Formula; Symmetry; Case; Theory; Remark; Result; measured
Pd5Co4; I4/mmm; -; DFT-PBEsol; -; "density of states N(E) averaged over approximately EF ± 0.2 eV 0.871 states/eV per atom; electron spin polarization in an energy window around EF -53.43 %; largest atomic spin magnetic moment 1.877 Bohr magnetons"; -
Au8V3Ta; Immm; -; SevenNet-0 (machine-learned potential); without LO-TO splitting; maximum zone-center phonon frequency (no LO-TO splitting) 177 cm^-1; -
BSb; P42/mnm; -; hybrid DFT (HSE06); -; atomic volume 19 Å^3/atom; -
In5Ga2As2Sb5; R3m; at 2 GPa; PET-OMat-S (machine-learned potential); -; atomic volume 31 Å^3/atom; -
GaRuU; P-62m; under uniaxial strain of +2.25% in the [0001] direction; mBEEF; -; calculated energy band gap 0.0 eV; unstrained GaRuU (ZrNiAl type, P-62m): band gap 0 eV (a metal, no gap)
Au3Pt4; R3; -; EAM (force field); -; "elastic stiffness constant C44 30.93 GPa; Poisson's ratio (Voigt–Reuss–Hill average) 0.423; longitudinal sound velocity vl (polycrystalline) 3.663 km/s; polycrystalline transverse sound velocity 1.340 km/s; Debye temperature derived from elastic moduli 180.6 K"; -
LiLuNiGe; F-43m; -; MS1; -; calculated minimum direct band gap 1.095 eV; -
Mg4SSeTe2; C2/m; -; DFT (r2SCAN); -; calculated minimum direct band gap 1.040 eV; -
hexagonal close-packed Sn; -; -; AM05; doubtful; avg. Fermi velocity vF 12.56 10⁵ m/s; -
C6H6BFO2; P21/c; +2% biaxial strain in the (010) plane; r²SCAN+D3(BJ); -; "strain-induced change in total energy 0.756 meV/atom; average in-plane stress (σxx + σyy)/2 (tensile > 0) 0.604 GPa"; -
C18H10Cl2O2S2; P-1; -3.6% [100] uniaxial strain, lateral dimensions fixed; LAK; doubtful; directional harmonic mean hole mass ⟨1/mh*⟩⁻¹ 6.786 m₀; -
Mg2LaSi2; P-3m1; -; SevenNet-0 (machine-learned potential); -; bulk modulus B0 51 GPa; -
RuCoNiCu2Al5; Amm2; -; rMS-RPBEl; -; "density of states N(E) averaged over approximately EF ± 0.2 eV 0.268 states/eV per atom; electron spin polarization in an energy window around EF 8.75 %; largest atomic spin magnetic moment 0.587 Bohr magnetons"; -
InWO4; Cmmm; under uniaxial strain of -2% in the [010] direction; DFT (r2SCAN); -; "lattice parameter a 6.768 angstrom; b-axis length 6.867 angstrom; c-axis length 3.097 angstrom; crystallographic density Dx 8.369 g/cm³; average distance from each atom to its closest neighbor 1.978 angstrom; shortest bond length from W to its first coordination sphere 1.896 angstrom"; -
GeSc2Te4; I-4m2; -; DFT-PBEsol; -; atomic volume 28 Å^3/atom; -
Ga2Se3S2; Cm; -; mBEEF; doubtful: it includes the strain energy of another functional's geometry; E_f -0.3 eV per atom; -